[r2SCAN] C at an interstitial site near the interface between (11-20)-oriented 4H-SiC and its SiO2 overlayer, 0.7 Å into the 4H-SiC from interface 2, bonded to 1 C + 3 Si at charge +2, bonded to 1 C + 3 Si at charge -2, Fermi level at the VBM of 4H-SiC, against graphite (remark: one site in one model; includes a wider rearrangement of the stack; the defect moves or rebonds away from this site; not checked against measurements): E_f (q = 0) = 1.52 eV
[rev-vdW-DF2] BH2 adsorbed on the Mo(110) surface precovered with 2.7 × 10^14 N(CH3)2/cm², in-plane cell area 1.12 nm² (remark: this method missed its lab check on clean surfaces): formation energy w.r.t. BH3(g) + H2(g) = -2.53 eV, weakening of adsorption relative to the clean surface (positive if weaker) = -0.07 eV
[rev-vdW-DF2] AlH(CH3) adsorbed on Al-terminated θ-CuAl2(001) precovered with 2.2 Me-amd per nm², 1.83 nm² cell, Me-amd: N,N'-dimethylacetamidinate (remark: this method missed its lab check on clean surfaces; the layer has a lower arrangement that the search missed): energy of formation from Al(s) and CH4(g) = -0.17 eV
[HSE06 (relaxed in HSE06)] self-trapped holes (a peroxide at charge +2) in amorphous Ga-Zn oxide (Ga:Zn = 1:1), within a few angstroms of one oxygen site at the valence band top, originally bonded to gallium at 1.85 Å and zinc at 1.92 and 2.04 Å, Fermi level at the conduction band bottom, relative to the film without the defect (remark: a learned potential made the glass; not checked against measurements, and a related check on crystals missed; one site in one model): E_f (q = +2) = 4.15 eV
[optB88-vdW//rev-vdW-DF2] SiHCl2/(CH3)3CN-covered tetragonal MoSi2(112) (Si-terminated, 2.4 (CH3)3CN/nm²), in-plane cell area 1.65 nm² (remark: the same calculation in rev-vdW-DF2 missed its lab check on clean surfaces; the layer rearranges into a higher form than its reference, and a lower one may exist): E_f [HCl(g)/SiH4(g)/H2(g) reference] = -2.28 eV
[HSE06] O interstitial (O_i) near the interface, o-HfO2(100) on a-SiO2, 1.2 Å into the amorphous SiO2 from interface 1, bonded to 2 O at charge +2, bonded to 1 Hf + 1 Si at charge -2, Fermi level at the VBM of orthorhombic HfO2, against O2 molecules (remark: one site in one model; includes a wider rearrangement of the stack; the defect moves or rebonds away from this site; its depth differs with its charge; not checked against measurements): E_f (q = +2) = -1.61 eV, E_f (q = +1) = -0.84 eV
[optB88-vdW//rev-vdW-DF2] SiH3SiHSiH3* on NiSi2(111) (Si-terminated) with 15.6 Ni per nm² pre-adsorbed, in-plane cell area 1.15 nm² (remark: the same calculation in rev-vdW-DF2 missed its lab check on clean surfaces; the surface itself rearranges; an adsorbate has partly split; an adsorbed state may be short-lived): formation energy w.r.t. SiH4(g) + H2(g) = -2.07 eV, weakening of adsorption relative to the clean surface (positive if weaker) = -1.19 eV
[rev-vdW-DF2] SiH2CH3 adsorbed on Si-terminated IrSi(011) (axes b < a < c) precovered with 4.4 PF3 per nm², in-plane cell area 1.57 nm² (remark: this method missed its lab check on clean surfaces): E_f [CH4(g)/SiH4(g)/H2(g) reference] = -0.33 eV, weakening of adsorption relative to the clean surface (positive if weaker) = 1.00 eV